First-principles data

Mo at the Σ3 (111)[1-10] symmetric tilt grain boundary (coherent twin) in fcc Rh, 1.33 solute atoms per nm² by RPBE (remark: the same calculation in r2SCAN missed its lab check) → segregation energy from its most stable site in bulk Rh (negative if bound) (most stable site) -0.05 eV